Computed values

| formula | method | prereactive complex binding energy [kJ/mol] | barrier to insertion [kJ/mol] | overall reaction energy [kJ/mol] |
|---|---|---|---|---|
| insertion of Al(SiH3) into the H3Si–Br bond | CCSD(T) at the basis limit | 18.80 | 14.46 | -202.44 |